DFT results

r2SCAN meta-GGA gives orthorhombic Sm3GaO6(110) surface in Cmc2_1, orthorhombic (remark: 4f levels left out) an ionisation energy of 5.32 eV.